Calculated properties

GGA-PBEsol gives HgNaRbF6 in P312 (remark: doubtful: the cells may differ in a second way, such as a distortion that only some of them made, so their differences needn't come from the stated change) a computed band-gap energy of 0.0 eV.

DFT-LDA predicts that Sc6PtS2 in P-62m has a N(E) within ~0.4 eV of EF of 1.055 states/eV per atom.

PET-OMat-S (machine-learned potential) predicts that Co_Ni^{0} (next to 9 Co and 3 Ni) in Ni3Co13 in Amm2 (32-atom cell, Ni-rich) has a defect formation energy of 0.0 eV.

HSE predicts that an In2PdSr2(001) slab in C2/m (11.0 Å film) has a computed band-gap energy of 0.0 eV.

r2SCAN+D3(BJ) predicts that an atomically thin sheet of hafnium tungstate (HfW2O8) in P-3m1 (3 layers) has an electron affinity (EA) of 5.1 eV.

r²SCAN gives the (001) surface of Ba2Cu4Zn5 in C2/m (6.2 Å film) a work function Φ of 2.9 eV.

mBJ gives Pb3Se2S in Cmcm an electron effective mass m* of 0.12 m₀.

HSE predicts that BiMgO3 in R3 has a computed largest eigenvalue gap in the neighborhood of the Fermi level of 2.176 eV and a computed electronic gap between occupied and empty levels of 2.176 eV.